## sapphire (Al2O3), indium substituting for aluminum, charge state q = 0
PBEsol (partly with r2SCAN force constants) + T-matrix results
remark: not checked against measurements
minimum resonant phonon-scattering frequency, sharp or broad, from the phase shifts δ(ω): 4.1 THz